First-principles data

We ran r2SCAN+rVV10 on C8H16N2O8S2 [P-1] and found that its vibrational free energy at 50 K is 204 meV atom⁻¹, its vibrational free energy at 100 K is 203 meV atom⁻¹, its vibrational free energy at 200 K is 197 meV atom⁻¹, its vibrational free energy at 298 K is 187 meV atom⁻¹, its vibrational free energy at 600 K is 137 meV atom⁻¹ and its vibrational free energy at 1000 K is 33 meV atom⁻¹.
We ran r2SCAN+U on ZnCoP2O7 [P2_1/c] and found that its vibrational free energy at 50 K is 90 meV atom⁻¹, its vibrational free energy at 100 K is 89 meV atom⁻¹, its vibrational free energy at 200 K is 81 meV atom⁻¹, its vibrational free energy at 298 K is 67 meV atom⁻¹, its vibrational free energy at 600 K is -7 meV atom⁻¹ and its vibrational free energy at 1000 K is -157 meV atom⁻¹.
We ran r²SCAN on chlorothionite K2Cu(SO4)Cl2 and found that its vibrational free energy at 50 K is 62 meV atom⁻¹, its vibrational free energy at 100 K is 58 meV atom⁻¹, its vibrational free energy at 200 K is 41 meV atom⁻¹, its vibrational free energy at 298 K is 16 meV atom⁻¹, its vibrational free energy at 600 K is -97 meV atom⁻¹ and its vibrational free energy at 1000 K is -302 meV atom⁻¹.
We ran r²SCAN on La2OSeF2 [P6_3/m] and found that its vibrational free energy at 50 K is 39 meV atom⁻¹, its vibrational free energy at 100 K is 36 meV atom⁻¹, its vibrational free energy at 200 K is 20 meV atom⁻¹, its vibrational free energy at 298 K is -5 meV atom⁻¹, its vibrational free energy at 600 K is -125 meV atom⁻¹ and its vibrational free energy at 1000 K is -343 meV atom⁻¹.
When Chevrel-phase LaMo6S8 is calculated with r²SCAN, the vibrational free energy at 50 K is 44 meV atom⁻¹, the vibrational free energy at 100 K is 42 meV atom⁻¹, the vibrational free energy at 200 K is 29 meV atom⁻¹, the vibrational free energy at 298 K is 7 meV atom⁻¹, the vibrational free energy at 600 K is -101 meV atom⁻¹ and the vibrational free energy at 1000 K is -304 meV atom⁻¹.
When TeSe3O [P1] is calculated with r2SCAN+rVV10, the vibrational free energy at 50 K is 33 meV atom⁻¹, the vibrational free energy at 100 K is 27 meV atom⁻¹, the vibrational free energy at 200 K is 3 meV atom⁻¹, the vibrational free energy at 298 K is -31 meV atom⁻¹, the vibrational free energy at 600 K is -176 meV atom⁻¹ and the vibrational free energy at 1000 K is -428 meV atom⁻¹.
When YNiSi3 [Cmmm] is calculated with r²SCAN, the vibrational free energy at 50 K is 47 meV atom⁻¹, the vibrational free energy at 100 K is 45 meV atom⁻¹, the vibrational free energy at 200 K is 33 meV atom⁻¹, the vibrational free energy at 298 K is 12 meV atom⁻¹, the vibrational free energy at 600 K is -92 meV atom⁻¹ and the vibrational free energy at 1000 K is -289 meV atom⁻¹.
We ran r²SCAN on Ba3Cu2Sc2O5S2 [I4/mmm] and found that its vibrational free energy at 50 K is 43 meV atom⁻¹, its vibrational free energy at 100 K is 39 meV atom⁻¹, its vibrational free energy at 200 K is 23 meV atom⁻¹, its vibrational free energy at 298 K is -3 meV atom⁻¹, its vibrational free energy at 600 K is -124 meV atom⁻¹ and its vibrational free energy at 1000 K is -342 meV atom⁻¹.
When NbMnGe [P-62m] is calculated with r²SCAN, the vibrational free energy at 50 K is 36 meV atom⁻¹, the vibrational free energy at 100 K is 33 meV atom⁻¹, the vibrational free energy at 200 K is 18 meV atom⁻¹, the vibrational free energy at 298 K is -7 meV atom⁻¹, the vibrational free energy at 600 K is -127 meV atom⁻¹ and the vibrational free energy at 1000 K is -346 meV atom⁻¹.
We ran r2SCAN+U on Rb2CoF6 [Fm-3m] and found that its vibrational free energy at 50 K is 48 meV atom⁻¹, its vibrational free energy at 100 K is 44 meV atom⁻¹, its vibrational free energy at 200 K is 27 meV atom⁻¹, its vibrational free energy at 298 K is 1 meV atom⁻¹, its vibrational free energy at 600 K is -117 meV atom⁻¹ and its vibrational free energy at 1000 K is -332 meV atom⁻¹.
We ran r²SCAN on W5N6 [P6_3/mcm] and found that its vibrational free energy at 50 K is 77 meV atom⁻¹, its vibrational free energy at 100 K is 76 meV atom⁻¹, its vibrational free energy at 200 K is 69 meV atom⁻¹, its vibrational free energy at 298 K is 55 meV atom⁻¹, its vibrational free energy at 600 K is -20 meV atom⁻¹ and its vibrational free energy at 1000 K is -173 meV atom⁻¹.
When BaAuAs [P6_3/mmc] is calculated with r2SCAN+rVV10, the vibrational free energy at 50 K is 17 meV atom⁻¹, the vibrational free energy at 100 K is 9 meV atom⁻¹, the vibrational free energy at 200 K is -22 meV atom⁻¹, the vibrational free energy at 298 K is -64 meV atom⁻¹, the vibrational free energy at 600 K is -239 meV atom⁻¹ and the vibrational free energy at 1000 K is -531 meV atom⁻¹.
We ran r²SCAN on NaBH4 [P42/nmc] and found that its vibrational free energy at 50 K is 183 meV atom⁻¹, its vibrational free energy at 100 K is 182 meV atom⁻¹, its vibrational free energy at 200 K is 175 meV atom⁻¹, its vibrational free energy at 298 K is 163 meV atom⁻¹, its vibrational free energy at 600 K is 103 meV atom⁻¹ and its vibrational free energy at 1000 K is -15 meV atom⁻¹.
When Ag3TaSe4 [P-43m] is calculated with r2SCAN+rVV10, the vibrational free energy at 50 K is 23 meV atom⁻¹, the vibrational free energy at 100 K is 15 meV atom⁻¹, the vibrational free energy at 200 K is -12 meV atom⁻¹, the vibrational free energy at 298 K is -51 meV atom⁻¹, the vibrational free energy at 600 K is -213 meV atom⁻¹ and the vibrational free energy at 1000 K is -489 meV atom⁻¹.
We ran r2SCAN+U on Mg2VF6 [P4_2/mnm] and found that its vibrational free energy at 50 K is 58 meV atom⁻¹, its vibrational free energy at 100 K is 57 meV atom⁻¹, its vibrational free energy at 200 K is 49 meV atom⁻¹, its vibrational free energy at 298 K is 32 meV atom⁻¹, its vibrational free energy at 600 K is -56 meV atom⁻¹ and its vibrational free energy at 1000 K is -231 meV atom⁻¹.
We ran r²SCAN on Ba3AgSbO6 [R-3c] and found that its vibrational free energy at 50 K is 46 meV atom⁻¹, its vibrational free energy at 100 K is 43 meV atom⁻¹, its vibrational free energy at 200 K is 27 meV atom⁻¹, its vibrational free energy at 298 K is 1 meV atom⁻¹, its vibrational free energy at 600 K is -116 meV atom⁻¹ and its vibrational free energy at 1000 K is -328 meV atom⁻¹.